TiSiN2O [Cm] by LDA -> average electron effective mass 1.74 mₑ
Sc2GaBi3 [P-6m2] by r2SCAN -> N(E) within ~0.4 eV of EF 0.562 states/eV per atom
HfSnO4 (100) [No. 65], slab thickness = 16.9 Å by LDA (remark: doubtful: it includes the strain energy of another functional's geometry) -> surface energy 1.27 J/m^2
In3BiAlSb3 [No. 160] by PBE -> calculated energy gap between occupied and unoccupied states 0.000 eV
C15 HfZn2 [Fd-3m] by r2SCAN (remark: doubtful: the average over energy may be far from the value at the Fermi level itself, and can even change the other way) -> N(E) within ~0.4 eV of EF 0.851 states/eV per atom
CoPd [Pmmn], (100) surface, 9.2 Å film by r2SCAN -> total magnetic moment per atom 1.17 Bohr magnetons per atom
WMoS4 [Pmmn], sheet, 2 layers by GLLB-SC -> calculated Eg (direct) 2.171 eV; vs lab value: bulk Mo0.5W0.5S2 (alloy, P63/mmc): smallest direct gap = 1.86 eV (300 K, A exciton transition energy, exciton binding not added)
TiTaAl6 [No. 123], W substituting for Ta, 1 in every 4 substituted by r2SCAN -> a-axis length 3.815 Å, c lattice constant 8.516 Å, average distance from the dopant site to its 12 nearest neighbors 2.799 Å, relative change in mean atomic volume -0.868 %